Crystal & Symmetry & Case & Theory & Result \\
\hline
orthorhombic PdAu14In & Amm2 & - & HSEsol & near-Fermi-level density of states (DOS, window half-width ≈ 0.4 eV) 0.233 states/eV per atom \\
orthorhombic B6N5P & Pmm2 & neutral vacant boron site (Va_B) (site 2 of 4), supercell size: 48 atoms & GGA-PBEsol & near-Fermi-level density of states (DOS, window half-width ≈ 0.4 eV) 0.152 states/eV per atom \\
tetragonal ZrNbSi2As2 & P4mm & titanium at the zirconium position (Ti_Zr), substituted fraction x = 1/4 & r²SCAN & near-Fermi-level density of states (DOS, window half-width ≈ 0.4 eV) 0.273 states/eV per atom \\
trigonal ZrPtSe2Te2 & P-3m1 & neutral hydrogen interstitial (H_i), supercell size: 24 atoms & mBEEF & near-Fermi-level density of states (DOS, window half-width ≈ 0.4 eV) 0.204 states/eV per atom \\
orthorhombic Al & Immm & - & GGA-PBEsol & near-Fermi-level density of states (DOS, window half-width ≈ 0.4 eV) 0.424 states/eV per atom \\
hexagonal MgTi5 & P-6m2 & neutral vacant titanium site (Va_Ti) (site 3 of 3), supercell size: 24 atoms & optB88-vdW & near-Fermi-level density of states (DOS, window half-width ≈ 0.4 eV) 1.314 states/eV per atom \\
tetragonal Hf3Ru2Ir & P4/mmm & - & revTPSS & near-Fermi-level density of states (DOS, window half-width ≈ 0.4 eV) 0.549 states/eV per atom \\
cubic BaIrP & P213 & antimony at the phosphorus position (Sb_P), substituted fraction x = 1/16 & r²SCAN & near-Fermi-level density of states (DOS, window half-width ≈ 0.4 eV) 0.300 states/eV per atom \\
monoclinic Cu4PbGeS4Se2 & Cm & - & DFT-LDA & near-Fermi-level density of states (DOS, window half-width ≈ 0.4 eV) 0.331 states/eV per atom \\
tetragonal NbW & P4/nmm & - & DFT-LDA & near-Fermi-level density of states (DOS, window half-width ≈ 0.4 eV) 0.673 states/eV per atom \\
SrNi6P2 & P4/mmm & neutral Ni vacancy (14-fold site), 36-atom cell & r2SCAN+rVV10 & near-Fermi-level density of states (DOS, window half-width ≈ 0.4 eV) 0.887 states/eV per atom; spin polarization P close to the Fermi level -28.22 %; max. atomic spin moment ms 0.812 Bohr magnetons \\
monoclinic TaMoS3Te & Pm & nitrogen at the sulfur position (N_S) (site 1 of 6), substituted fraction x = 1/12 & vdW-DF3-opt2 & near-Fermi-level density of states (DOS, window half-width ≈ 0.4 eV) 0.414 states/eV per atom \\
tetragonal Ti5Pd3 & P4/mmm & - & GGA-PBEsol & near-Fermi-level density of states (DOS, window half-width ≈ 0.4 eV) 0.923 states/eV per atom \\
rhombohedral Y2PTe & R-3m & - & DFT-LDA & near-Fermi-level density of states (DOS, window half-width ≈ 0.4 eV) 0.339 states/eV per atom \\
4H-Ag & P63/mmc & Mg substituting for Ag (site 1 of 2), 1 in 48 & HSE12s & near-Fermi-level density of states (DOS, window half-width ≈ 0.4 eV) 0.232 states/eV per atom \\
hexagonal Mo2Ga2C & P63/mmc & zinc at the molybdenum position (Zn_Mo), substituted fraction x = 1/16 & WC & near-Fermi-level density of states (DOS, window half-width ≈ 0.4 eV) 0.390 states/eV per atom \\
gray antimony (Sb) & - & yttrium substitutional (Y_Sb), x_Y = 3.12% & DFT-LDA & near-Fermi-level density of states (DOS, window half-width ≈ 0.4 eV) 0.263 states/eV per atom \\
BaAg2In2 & Cmme & Cs substituting for Ba, 1 in 6 & HSE & near-Fermi-level density of states (DOS, window half-width ≈ 0.4 eV) 0.511 states/eV per atom \\
tetragonal Hf5Pd3 & P4/mmm & - & r²SCAN & near-Fermi-level density of states (DOS, window half-width ≈ 0.4 eV) 0.728 states/eV per atom \\
Y2Hf3Zn2 & R3m & Cd substituting for Zn (next to 4 Hf, 4 Y and 3 Zn), 1 in 8 & r2SCAN+D3(BJ)-ATM+SOC & near-Fermi-level density of states (DOS, window half-width ≈ 0.4 eV) 0.665 states/eV per atom \\
triclinic Sn3Si5C6Ge2 & P1 & aluminum at the silicon position (Al_Si) (site 5 of 5), substituted fraction x = 1/10 & SOGGA & near-Fermi-level density of states (DOS, window half-width ≈ 0.4 eV) 0.056 states/eV per atom \\
orthorhombic BaAg2AlSe4 & I222 & neutral antisite silver on the aluminum sublattice (Ag_Al), supercell size: 32 atoms & HSE & near-Fermi-level density of states (DOS, window half-width ≈ 0.4 eV) 0.325 states/eV per atom \\
orthorhombic SrEuAg2Cu2Ge4 & C222 & - & GGA-PBEsol & near-Fermi-level density of states (DOS, window half-width ≈ 0.4 eV) 0.898 states/eV per atom; spin polarization P close to the Fermi level 65.03 %; G_VRH 41.70 GPa; VRH Young's modulus 107.0 GPa; max. Γ phonon freq. (computed cell) 243.8 cm^-1; max. atomic spin moment ms 6.721 Bohr magnetons \\
orthorhombic Lu3ScCS3 & Amm2 & - & TM & near-Fermi-level density of states (DOS, window half-width ≈ 0.4 eV) 0.281 states/eV per atom \\